First-principles data

With transition-state theory on HSE06-D3(BJ)//r²SCAN+rVV10, we obtain for RuO4 adsorbed on a full inhibitor layer of acetic acid (bound by AcOH + OH* → C2H3O2* + H2O; 3.4 per nm²) on amorphous SiO2 surface with an OH density of 4.1 nm⁻² (1.45 nm² cell) (remark: not checked against measurements; one patch of a glass that a learned potential made; the slab has a lower form; with estimated vibrations) an Arrhenius E_des for intact molecular desorption at 250 °C of 0.47 eV, a log10(k_des/s⁻¹) for molecular desorption at 150 °C of 9.8, a log10(k_des/s⁻¹) for molecular desorption at 250 °C of 10.9 and a log10(k_des/s⁻¹) for molecular desorption at 350 °C of 11.6.
Calculations on the reaction CH3CH(O)CH2NCH2* → CH3CH(O)CH2NCH* + H* on Ni-terminated δ-Ni2Si(100) (axes b < a < c) with RPBE//rev-vdW-DF2 (remark: not checked against measurements) yield an energy change of the surface reaction, each species adsorbed on its own of 0.27 eV.
Calculations on SiCl3CH3 adsorbed on the Ni/Si-terminated NiSi(111) surface with detailed balance with unit sticking on optB88-vdW//rev-vdW-DF2 (remark: the same calculation in rev-vdW-DF2 missed its lab check on binding energies) yield a log10 of the desorption rate constant in s⁻¹ at 200 °C of 10.8, a log10 of the desorption rate constant in s⁻¹ at 300 °C of 11.6 and a log10 of the desorption rate constant in s⁻¹ at 400 °C of 12.2.
Calculations on SiH3Cl adspecies on the Si termination of Mo5Si3(110) with rev-vdW-DF2 (remark: this method missed its lab check on binding energies) yield a ΔG_ads (harmonic approximation, 200 °C, 10 Pa) of -0.11 eV, a ΔG_ads (harmonic approximation, 300 °C, 10 Pa) of 0.14 eV and a ΔG_ads (harmonic approximation, 400 °C, 10 Pa) of 0.38 eV.
Calculations on an ordered monolayer of the alkene C14H28 (Si-H* + R-CH=CH2 → Si-CH2CH2R*, R = dodecyl) on H/Si(111) (1 ML, on-top sites) (3.91 molecules per nm², 2 per cell) with BEEF-vdW on rev-vdW-DF2 geometries (remark: this kind of calculation missed its lab check; such changes were mostly too negative) yield a vacuum level shift ΔE_vac on coating, excluding band bending of -0.75 eV.
With HSE06 ΔSCF on r²SCAN geometries, we obtain for F on O's site next to Mg on Ti's site in anatase TiO2 in I41/amd (charge -1, atom: F with 2 Ti at 2.07 Å, 1 Mg at 2.09 Å and 2 O at 2.52 to 2.53 Å, part of the defect) (remark: such values missed their lab check, which had only other elements) a F 1s BE shift referenced to the fluorine-on-oxygen defect with charge +1 of -0.35 eV.
With transition-state theory on RPBE//r²SCAN+rVV10, we obtain for the etch step F2(g) → F (on a further Ge) + F (on its neighbour Si and the site's own Ge), with the surface's Si-Ge (the named bond) parted (the first reaction of F2 near the Ge-Si back bond of (*Si)2(*SiF)GeF) on Si0.5Ge0.5(100)-(2×1), with one F on each dimer atom (at a site where one Si atom starts bonded to Si at 2.35, Ge at 2.39, Ge at 2.40, Ge at 2.40 Å, 1.22 nm² cell) (remark: r2SCAN+rVV10 missed its lab check on barriers; another bond may react more easily; one random arrangement of the alloy) a log10(rate/s⁻¹) per free site, from the gas at 1 Torr and 25 °C of -2.1, a log10(rate/s⁻¹) per free site, from the gas at 1 Torr and 250 °C of 0.2 and a log10(rate/s⁻¹) per free site, from the gas at 1 Torr and 600 °C of 1.5.
Calculations on R3m InGaZnO4 with Ge substituted for 6.25% of the Ga atoms (7.7×10²⁰ cm⁻³) (crystal with Ga and Zn in separate layers, periodic array of neutral dopants, at the undoped r2SCAN lattice, no spin-orbit coupling) with LAK on r²SCAN geometries (remark: not checked against measurements) yield an electron–dopant scattering potential (rms matrix element × cell volume) for states 0.60 Å⁻¹ apart and 1.09 eV from the band edge of 66 eV Å³.
With RPBE//rev-vdW-DF2, we obtain for the dissociation of adsorbed CH3CH2CH2CH3 into adsorbed CH3CH2CH2CH2 and H on Rh(111) (remark: not checked against measurements) an energy change of the surface reaction, each species adsorbed on its own of 0.37 eV.
Calculations on the SiH4* + Cl* → SiH3* + HCl* step on the (0001) surface of Ti5Si3 with mixed Si/Ti termination with optB88-vdW//rev-vdW-DF2 (remark: not checked against measurements; the program warned about an electronic state) yield an energy change of the surface reaction, each species adsorbed on its own of 2.64 eV.
Calculations on a regular C-C bond near the interface of SiO2 with the (0001) and (000-1) faces of 4H-SiC (model 4) (1.1 Å into the 4H-SiC from interface 1, the Si face, (0001), of 4H-SiC against SiO2, at a site bonded to 1 C + 3 Si) with HSE06 (remark: one site in one model; the defect moves or rebonds away from this site) yield a total spin magnetization in charge state +2 of 0.00 μ_B and a shortest C···C separation across the vacancy, charge state +2 of 1.53 Å.
With PBEsol on rescaled r²SCAN geometries, we obtain for mode I cleavage on (111) in table salt (NaCl) in Fm-3m, cubic (with a stepped cut in a cell of 7.92 × 7.92 Å at 60°) (remark: not checked against measurements; may depend on the slab's thickness; may be of another magnetic state) a relaxed W_sep (two-surface total, lowest-energy r2SCAN geometry found) of 0.771 J/m^2.
Calculations on (cyclopentadienyl)trimethoxohafnium adsorbed on amorphous HfO2 surface with an OH density of 6.7 nm⁻² (1.19 nm² cell, gas at 10 Pa) with transition-state theory on HSE06-D3(BJ)//r²SCAN+rVV10 (remark: not checked against measurements; one patch of a glass that a learned potential made) yield a log10 of the equilibrium fractional coverage by the intact molecule at 250 °C, ignoring reactions of 0.0.
With HSE06 on r²SCAN+rVV10 geometries, we obtain for perovskite SrTiO3:La,Al (3 La_Sr + 3 Al_Ti per 8 f.u.) (one quasi-random cell, stress-free, space group P1) (remark: not checked against measurements) a calculated energy band gap of 3.45 eV.
Calculations on an O atom (bonded to 1 In, 1 Ga and 2 Zn; 2.61 Å from the defect) at an O vacancy holding two H (charge 0; as two H on metals; the missing O was bonded to 3 In and 1 Ga; nearest metals Ga at 1.9 Å, In at 2.3 Å, In at 2.3 Å, In at 2.4 Å and In at 3.5 Å) in amorphous indium gallium zinc oxide with an atomic ratio of In:Ga:Zn = 5:1:3 with r²SCAN (remark: such values missed their lab check; a learned potential made the glass) yield a nuclear quadrupole coupling constant C_Q of ¹⁷O of 3.30 MHz and an asymmetry parameter η of the electric field gradient tensor of 0.68.
With PBE0-D3(BJ)//ωB97X-D3(BJ), we obtain for gaseous FeOF⁺ (quintet, cation of: fluorooxoiron) (remark: a ground state's spin is unsure) an Eel(septet) − Eel(quintet) of 0.21 eV.